Crystal, Space group, Case, Theory, Remark, "Near-Fermi-level density of states (DOS, window half-width ≈ 0.4 eV) [states/eV per atom]"
ordered YTe0.5Se0.5, P63/mmc, "P_Se center, 1 in every 8 substituted", HISS, -, 0.268
ReMo3WS10, Cm, -, BEEF-vdW, -, 0.427
PdTl2F5, P4/mmm, -, GGA-PBEsol, "doubtful: the k-mesh, or the interpolation on it, may be too coarse", 0.112
AlY3N, Pm-3m, "In_Al center, 1 in every 8 substituted", HSE, -, 0.338